According to DFT (r2SCAN), Re on Ga's site in zinc-blende GaP (F-43m) (remark: the spin is unsure) has a number of unpaired electrons (q = +1) of 1, a number of unpaired electrons (q = 0) of 0.0, a number of unpaired electrons (q = -1) of 1, a number of unpaired electrons (q = -2) of 0.0, a Re local moment for q = +1 (PAW sphere) of 0.68 μ_B and a Re local moment for q = -1 (PAW sphere) of 0.42 μ_B.